First-principles data

compound & symmetry & theory & DOS within ~0.4 eV of E$_F$ [states/eV per atom] \\
\hline
Al$_3$As$_3$B$_5$N$_5$ & P3m1 & HSE06 & 0.064 \\